First-principles data

Within DFT-PBEsol, a (100) film of NbNi8 (about 11 Å thick ({110} on the underlying cubic axes), with Pd for the outermost Ni) is found to have a net moment of 0.16 μB/atom.
Within DFT-HSE06, a (10-10) surface slab of Fe6Co5Ni (≈10-Å-thick layer, film plane {211} in the underlying cubic frame, outermost Fe exchanged for Ru) (remark: doubtful: the cells may differ in a second way, such as a distortion that only some of them made, so their differences needn't come from the stated change) is found to have a net moment of 2.32 μB/atom.
Within SOGGA, a (110) film of CrMnIrSi (about 8 Å thick, with Ti for the outermost Cr) (remark: doubtful) is found to have a net moment of 0.56 μB/atom.
the (001) Rb2CrCl4 surface [#139] (7.9 Å thin film) was studied in DFT-PBEsol, where its net moment equals 0.57 μB/atom.
Within DFT-r2SCAN, Fe2PdNi5 [#55] is found to have a net moment of 1.27 μB/atom.
Within DFT-HSE06, Fe2Ir [#63] (remark: not the ground state; doubtful) is found to have a net moment of 2.29 μB/atom.
Within DFT-HSE06, a (100) surface slab of FeRh2Ge (thickness t ≈ 8 Å (ordered-cell indices), Mn substitution at the outermost Fe sites) is found to have a net moment of 1.20 μB/atom.
A (001) surface slab of Nb2Ru (≈10 Å thick, Nb → V substitution at the outermost Nb sites) was studied in DFT-PBEsol, where its net moment equals 0.74 μB/atom.
CuPd4O8 [#160] was studied in DFT-PBEsol, where its net moment equals 0.02 μB/atom.
Within DFT-r2SCAN, the (101) BaMn2Ge2 surface [#139] (11.5 Å thin film) is found to have a net moment of 1.23 μB/atom.
GdO2 [#12] was studied in DFT-PBEsol, where its net moment equals 2.33 μB/atom.
Mn2Ag2AlS6 [#12] was studied in DFT (LDA), where its net moment equals 0.45 μB/atom.
Within DFT-r2SCAN, the (010) Nb2VSe4 surface [#12] (8.6 Å thin film) (remark: not the ground state) is found to have a net moment of 0.43 μB/atom.
Within DFT-PBEsol, the (001) V2TiMoO8 surface [#71] (9.8 Å thin film) is found to have a net moment of 0.25 μB/atom.
The (010) surface of CoCu2Al [C2/m] (8.1 Å film) was studied in DFT-r2SCAN, where its net moment equals 0.33 μB/atom.
the (100) VO2 surface [#87] (15.0 Å thin film) was studied in DFT (LDA), where its net moment equals 0.33 μB/atom.